compound, symmetry, case, theory, remark, result
SnSi2, "Imma, no. 74", "under biaxial strain of -2.25% in the (001) plane, other dimensions fixed", DFT (PBEsol), -, mean density of states in a window of roughly ±0.2 eV centred on E_F 0.170 states/eV per atom; E_strain 12.83 meV per atom; avg. in-plane stress (+ = tension) -3.787 GPa
Nb2VRh, "P4/mmm, no. 123", ε_biax = +3% in the (001) plane, DFT (PBEsol), -, mean density of states in a window of roughly ±0.2 eV centred on E_F 0.928 states/eV per atom; mean carrier speed at the Fermi energy 2.981 10⁵ m/s; E_strain 26.20 meV per atom; avg. in-plane stress (+ = tension) 8.743 GPa
Mo3Rh, "Pm-3n, no. 223", -, WC, -, mean density of states in a window of roughly ±0.2 eV centred on E_F 1.343 states/eV per atom
Zn2LaAs2, P-3m1, -, r2SCAN+SOC, -, mean density of states in a window of roughly ±0.2 eV centred on E_F 0.354 states/eV per atom
Ta4N3, "I4/mmm, no. 139", -, DFT (PBEsol), -, mean density of states in a window of roughly ±0.2 eV centred on E_F 0.327 states/eV per atom
PdAuAgIn, "I-4m2, no. 119", -, AM05, -, mean density of states in a window of roughly ±0.2 eV centred on E_F 0.380 states/eV per atom; mean carrier speed at the Fermi energy 9.059 10⁵ m/s
CdScS2, "R-3m, no. 166", in the MgScS2 lattice, SCAN, -, mean density of states in a window of roughly ±0.2 eV centred on E_F 0.633 states/eV per atom; mean carrier speed at the Fermi energy 2.719 10⁵ m/s
W3Ru, "Pm-3n, no. 223", in the Ta3Ru lattice, DFT (r2SCAN), -, mean density of states in a window of roughly ±0.2 eV centred on E_F 1.117 states/eV per atom
TiWGe, P4/nmm, -, DFT (r2SCAN), -, mean density of states in a window of roughly ±0.2 eV centred on E_F 0.633 states/eV per atom
BaRuRhP2, "I-4m2, no. 119", -, hybrid DFT (HSE06), -, mean density of states in a window of roughly ±0.2 eV centred on E_F 0.264 states/eV per atom; Hill shear modulus 57.65 GPa; aggregate Young's modulus Y (VRH) 145.4 GPa; elastic constant C11 235.0 GPa; elastic constant C12 85.99 GPa; elastic constant C13 49.84 GPa
Sc3NiGa2Al3, P-62m, -, DFT (r2SCAN), -, mean density of states in a window of roughly ±0.2 eV centred on E_F 0.275 states/eV per atom
BaZn2SiGe, "Imm2, no. 44", -, DFT (PBEsol), -, mean density of states in a window of roughly ±0.2 eV centred on E_F 0.254 states/eV per atom; Hill shear modulus 37.54 GPa; aggregate Young's modulus Y (VRH) 93.69 GPa; direction-averaged ω_p 3.768 eV; direction-averaged ρλ 24.83 10⁻¹⁶ Ω m²; Voigt-Reuss-Hill Poisson ratio ν_VRH 0.248
ScSn, Cmcm, -, BEEF-vdW, -, mean density of states in a window of roughly ±0.2 eV centred on E_F 0.629 states/eV per atom; mean carrier speed at the Fermi energy 4.034 10⁵ m/s
La3BiAs2, "Immm, no. 71", -, DFT-LDA, -, mean density of states in a window of roughly ±0.2 eV centred on E_F 0.142 states/eV per atom
Hf2CSe, "R-3m, no. 166", -, HSEsol, -, mean density of states in a window of roughly ±0.2 eV centred on E_F 0.269 states/eV per atom; mean carrier speed at the Fermi energy 3.679 10⁵ m/s
MoAl7, P2/m, -, TPSS, -, mean density of states in a window of roughly ±0.2 eV centred on E_F 0.505 states/eV per atom
Pd4Ni, "I4/mmm, no. 139", +1% strain applied along the [110] axis, DFT (PBEsol), -, mean density of states in a window of roughly ±0.2 eV centred on E_F 1.634 states/eV per atom; DOS spin polarization near E_F -40.61 %; highest spin moment of any atom 0.918 μB; E_strain 0.595 meV per atom; tension-positive uniaxial stress 1.279 GPa
TaPt2, "Immm, no. 71", -, hybrid DFT (HSE06), -, mean density of states in a window of roughly ±0.2 eV centred on E_F 0.419 states/eV per atom; mean carrier speed at the Fermi energy 7.422 10⁵ m/s; Hill shear modulus 115.7 GPa; aggregate Young's modulus Y (VRH) 305.2 GPa; Voigt-Reuss-Hill Poisson ratio ν_VRH 0.318; v_L (polycrystal) 4.643 km/s
ScPdIn, "Cmcm, no. 63", -, WC, -, mean density of states in a window of roughly ±0.2 eV centred on E_F 0.505 states/eV per atom
Hf3TiRh2, "P4mm, no. 99", ε_biax = -1.5% in the (001) plane, LDA+SOC, -, mean density of states in a window of roughly ±0.2 eV centred on E_F 0.681 states/eV per atom
HfTiN2, "I41/amd, no. 141", in the HfZrN2 lattice, AM05, -, mean density of states in a window of roughly ±0.2 eV centred on E_F 0.437 states/eV per atom
BaAgGa3, "I4mm, no. 107", ε_biax = +2.4% in the (001) plane, optB88-vdW, doubtful, mean density of states in a window of roughly ±0.2 eV centred on E_F 0.483 states/eV per atom; E_strain 5.347 meV per atom
ScZrMn4, F-43m, -, hybrid DFT (HSE06), -, mean density of states in a window of roughly ±0.2 eV centred on E_F 0.380 states/eV per atom; DOS spin polarization near E_F 64.51 %; highest spin moment of any atom 4.114 μB
HfRu2B2, I4/mmm, at 12 GPa, DFT (r2SCAN), -, mean density of states in a window of roughly ±0.2 eV centred on E_F 0.547 states/eV per atom